Calculated properties

Ag2CdZn3Ga2S8 (P1, No. 1) by HSE -> computed Eg 2.67 eV
Cu16Zn7TiSn8Se24S8 (P1, No. 1) by HSE -> computed Eg 0.44 eV
Cd2ZnTe2Se (Cmc21, No. 36) by HSE -> computed Eg 1.74 eV
NaLa(CO3)2 (Pmc21) by HSE -> computed Eg 6.69 eV
Zr4BN2 (P4122, No. 91) by r²SCAN -> computed Eg 0.00 eV
Cu3SbS4 (Pmn21, No. 31) by HSE06+D3 -> computed Eg 0.89 eV; vs measured: Cu3SbS4 (famatinite, I-42m): band gap = 0.74 eV (298 K)
K3Nb(O2)4 (I-42m, No. 121) by HSE -> computed Eg 4.64 eV
Ti3NiZn2 (P4mm) by r²SCAN -> computed Eg 0.00 eV